Q: What does PBE give for PbGeSSe in Pmn21 (remark: doubtful: it includes the strain energy of another functional's geometry)?
A: The E$_{f}$ is -0.4 eV atom⁻¹.

Task: estimate the PBE result for the cadmium magnesium zinc oxide CdMg$_{2}$ZnO$_{4}$ in Amm2 (remark: doubtful: it includes the strain energy of another functional's geometry).
Answer: E$_{f}$ -1.9 eV atom⁻¹

Task: estimate the PET-OMAD-S (machine-learned potential) result for In$_{2}$GaP$_{2}$As in Imm2.
Answer: E$_{f}$ -0.2 eV atom⁻¹

Task: estimate the MACE-MPA-0+D3(BJ) (machine-learned potential) result for In$_{4}$Se$_{3}$S in C2/m.
Answer: E$_{f}$ -0.5 eV atom⁻¹